DFT results

Q: What does PBEsol give for a neutral O vacancy (site 2 of 7) in MgCdZn5O7 (space group R3m) (42-atom cell, from the pure elements)?
A: The formation enthalpy is 3.85 eV.

Task: estimate the LDA result for the neutral B(Co) defect in MgScCo4B4 (space group P4/mmm, No. 123) (40-atom cell, from the pure elements) (remark: doubtful: it includes the strain energy of another functional's geometry).
Answer: formation enthalpy 1.93 eV

Q: What does HSE06 give for Er4Co4B3C (space group Fmmm, No. 69)?
A: The net magnetic moment μ is 1.36 μB per atom.

Task: estimate the r²SCAN result for Cd4Hg4TeS7 (space group P1, No. 1).
Answer: formation energy per atom -0.46 eV per atom

Task: estimate the r²SCAN result for the neutral V(O) defect in MgH4O2At2 (space group C2/m, No. 12) (36-atom cell).
Answer: theoretical largest eigenvalue gap in the neighborhood of the Fermi level 3.234 eV and theoretical energy of the lowest unoccupied state relative to the highest occupied state 3.234 eV

Q: What does optPBE-vdW give for the (010) facet of Ca3Sc2HfAs6 (space group C2/m, No. 12) (5.9 Å film) (remark: doubtful: it includes the strain energy of another functional's geometry)?
A: The surface energy γ is 1.05 J m-2.

Task: estimate the PBEsol result for the Mn(Ru) defect in ScHfRuNi (space group F-43m, No. 216) (1 in 8).
Answer: near-Fermi-level density of states (DOS, window half-width ≈ 0.4 eV) 0.649 states/eV per atom

Q: What does PBEsol give for NaPb4B3N6 (space group Im-3m, No. 229)?
A: The theoretical band gap is 0.00 eV.